Task: estimate the GAM result for the tetragonal NiPt8(100) surface (space group I4/mmm) (t_film = 12.3 Å).
Answer: magnetic moment 0.40 μB per atom

Q: What does mBEEF give for LaCr2SiGeC (space group P4mm)?
A: The magnetic moment is 0.47 μB per atom.

Task: estimate the r2SCAN+rVV10 result for tetragonal AlCo8 (space group I4/mmm).
Answer: magnetic moment 1.54 μB per atom

Q: What does r2SCAN+rVV10 give for the monoclinic CoBaTe2O8(100) surface (space group C2/m) (t_film = 4.2 Å)?
A: The magnetic moment is 0.08 μB per atom.

Task: estimate the r²SCAN result for the triclinic copper niobate(100) surface (space group P-1) (t_film = 3.6 Å) (remark: not the ground state).
Answer: magnetic moment 0.11 μB per atom

Q: What does GGA-PBEsol give for the (100) surface of FePdP (space group P4/nmm) (7.2 Å film)?
A: The magnetic moment is 0.26 μB per atom.

Task: estimate the r²SCAN result for the cubic Rh2MnZr(110) surface (space group Fm-3m) (t_film = 8.9 Å).
Answer: magnetic moment 1.09 μB per atom

Task: estimate the PBEsol+U+SOC result for an ultrathin sheet of monoclinic AlCrSe3 (space group P21/m) (1L).
Answer: magnetic moment 0.60 μB per atom

Task: estimate the BLYP result for the rhombohedral CrRbSe2(11-20) surface (space group R3m) (t_film = 7.6 Å).
Answer: magnetic moment 0.75 μB per atom

Q: What does HSE03 give for the (110) surface of VSnO4 (space group I41md) (13.9 Å film)?
A: The magnetic moment is 0.17 μB per atom.

Task: estimate the HISS result for orthorhombic Co2RhNiMg4Sb4 (space group I222).
Answer: magnetic moment 0.31 μB per atom

Q: What does HSE12s give for the Heusler AlCo2Nb(110) surface (t_film = 6.3 Å)?
A: The magnetic moment is 0.61 μB per atom.

Q: What does r2SCAN+rVV10 give for tetragonal FeCr4Nb5 (space group P4/mmm)?
A: The magnetic moment is 0.30 μB per atom.

Q: What does vdW-DF2 give for the orthorhombic Pt8Cr2V(001) surface (space group Immm) (t_film = 5.8 Å)?
A: The magnetic moment is 0.60 μB per atom.

Q: What does HSE06 give for hexagonal Hg2U (space group P6/mmm)?
A: The magnetic moment is 1.10 μB per atom.

Task: estimate the HSE06 result for rhombohedral TiK3Cl6 (space group R-3).
Answer: magnetic moment 0.10 μB per atom

Q: What does GGA-PBEsol give for the tetragonal Ni2PtCo(110) surface (space group P4mm) (t_film = 7.4 Å)?
A: The magnetic moment is 0.87 μB per atom.

Q: What does r²SCAN give for the tetragonal CoNb8(100) surface (space group I4/mmm) (t_film = 14.4 Å)?
A: The magnetic moment is 0.16 μB per atom.

Task: estimate the r²SCAN result for a film with its surfaces parallel to the (110) planes of AlRu2Mo (approximately 8 Å thick, with Co on the outermost Ru sites).
Answer: magnetic moment 0.28 μB per atom

Task: estimate the r²SCAN result for tetragonal In3Y2Ce (space group P4/mmm) (remark: doubtful).
Answer: magnetic moment 0.15 μB per atom

Q: What does GGA-PBEsol give for the triclinic MnTlLi2Br6(100) surface (space group P-1) (t_film = 10.4 Å)?
A: The magnetic moment is 0.40 μB per atom.

Q: What does GGA-PBEsol give for the trigonal Pd2Co5Fe(11-20) surface (space group P3m1) (t_film = 6.4 Å)?
A: The magnetic moment is 1.54 μB per atom.

Q: What does r²SCAN give for tetragonal VCs2F2Br4 (space group I4/mmm)?
A: The magnetic moment is 0.11 μB per atom.